Simulation summary

Calculations on rhombohedral Ga$_4$PAsSb$_2$ (No. 160) with SCAN+rVV10 yield a density of states N(E) averaged over approximately E$_F$ ± 0.4 eV of 0.044 states/eV per atom. With r2SCAN+D3(BJ), we obtain for trigonal Pt$_4$S$_3$Te$_5$ (No. 156) a density of states N(E) averaged over approximately E$_F$ ± 0.4 eV of 0.330 states/eV per atom. Calculations on neutral Fe on the Ga site in tetragonal Mn$_2$FeGaC (No. 123) (30-atom cell) with r2SCAN+rVV10 yield a density of states N(E) averaged over approximately E$_F$ ± 0.4 eV of 0.466 states/eV per atom, a spin polarization near the Fermi level of -18.49 %, a cell spin magnetic moment of 53.51 μ_B and a largest single-site spin moment (m$_{max}$) of 3.131 μ_B. With MS-B86bl, we obtain for tetragonal ZrPtPd$_2$ (No. 123) (remark: doubtful: the average over energy may be far from the value at the Fermi level itself, and can even change the other way) a density of states N(E) averaged over approximately E$_F$ ± 0.4 eV of 0.407 states/eV per atom. Calculations on a neutral Sn vacancy (site 1 of 3) in Sn3Si7 (Imm2) (30-atom cell) with rev-vdW-DF2 yield a density of states N(E) averaged over approximately E$_F$ ± 0.4 eV of 0.119 states/eV per atom. Calculations on tetragonal YMnRuC$_2$ (No. 119) with PBEsol yield a density of states N(E) averaged over approximately E$_F$ ± 0.4 eV of 0.629 states/eV per atom, a spin polarization near the Fermi level of -12.79 % and a largest single-site spin moment (m$_{max}$) of 0.522 μ_B. Calculations on P substituting for Te (site 1 of 2) in Ta2WSe4Te2 (P3m1) (1 in 8) with r2SCAN (remark: doubtful: the cells may differ in a second way, such as a distortion that only some of them made, so their differences needn't come from the stated change) yield a density of states N(E) averaged over approximately E$_F$ ± 0.4 eV of 0.486 states/eV per atom. With HISS, we obtain for neutral Ti on the Mo site (site 1 of 4) in orthorhombic TiNbMo$_6$ (No. 38) (32-atom cell) a density of states N(E) averaged over approximately E$_F$ ± 0.4 eV of 0.621 states/eV per atom. Calculations on ScTiNi (P-62m) with r2SCAN+rVV10 yield a density of states N(E) averaged over approximately E$_F$ ± 0.4 eV of 0.770 states/eV per atom. With N12, we obtain for a substitutional Al impurity at the Zn site in cubic Cu$_6$ZnO$_8$ (No. 225) (1 in 4) a density of states N(E) averaged over approximately E$_F$ ± 0.4 eV of 0.465 states/eV per atom. With TM, we obtain for a neutral Sn self-interstitial in hexagonal Zr$_3$Nb$_2$Sn$_3$ (No. 193) (32-atom cell) a density of states N(E) averaged over approximately E$_F$ ± 0.4 eV of 0.575 states/eV per atom. With HSE06, we obtain for a neutral P-site vacancy (site 1 of 2) in trigonal In$_3$N$_2$P (No. 156) (36-atom cell) a density of states N(E) averaged over approximately E$_F$ ± 0.4 eV of 0.069 states/eV per atom. With r2SCAN+SOC, we obtain for a substitutional Pb impurity at the Sn site in tetragonal PdAgSn$_4$ (No. 123) (1 in 16) (remark: doubtful) a density of states N(E) averaged over approximately E$_F$ ± 0.4 eV of 0.451 states/eV per atom. Calculations on Pb substituting for Mg in Mg2Pt3Si (R-3m) (1 in 8) with PBEsol yield a density of states N(E) averaged over approximately E$_F$ ± 0.4 eV of 0.329 states/eV per atom. With r2SCAN, we obtain for neutral Cu on the Sc site (12-fold site) in monoclinic Sc$_2$Cu$_2$Si$_3$ (No. 11) (28-atom cell) a density of states N(E) averaged over approximately E$_F$ ± 0.4 eV of 0.238 states/eV per atom. Calculations on tetragonal SrNi$_4$P$_2$ (No. 136) with LDA yield a density of states N(E) averaged over approximately E$_F$ ± 0.4 eV of 0.746 states/eV per atom.